Calculated properties

When the ZnInGa(001) surface [C2/m] (11.9 Å slab) is calculated with HSE03+SOC (remark: doubtful: it includes the strain energy of another functional's geometry), the surface energy σ is 0.73 J m⁻².
We ran HSEsol on the BaCa2Br6(11-20) surface [P-31m] (11.0 Å slab) and found that its calculated E_gap is 5.44 eV.
We ran HSEsol on the Fe2CoNi3(11-20) surface [P-3m1] (7.4 Å slab) (remark: doubtful: the cells may be in different spin or electronic states, so their differences needn't come from the stated change) and found that its total magnetic moment per atom is 1.80 μ_B/atom.
When the (11-20) surface of Ta4C2SbAs [P-6m2] (8.3 Å film) is calculated with r²SCAN, the avg. NN distance rNN is 2.287 Å, the geometric slab thickness excluding atomic radii is 7.735 Å and the min. internuclear distance is 2.092 Å.
When a Va_Ti⁰ center (13-fold site) in HfTi3N [Pmn21] (pure-element reservoirs, 30-atom supercell) is calculated with GGA-PBEsol, the formation energy is 3.02 eV.
When a Ba_Mg center in CsKMgPb [P21/m] (1 in every 8 substituted) is calculated with r2SCAN+rVV10, the calculated energy gap between occupied and unoccupied states is 0.000 eV.
When zinc blende ZnPo is calculated with r2SCAN+rVV10, the calculated energy gap between occupied and unoccupied states is 0.171 eV.
When Sc3HfSn2C2 [P3m1] is calculated with HISS, the density of states N(E) averaged over approximately EF ± 0.4 eV is 0.265 states/eV per atom.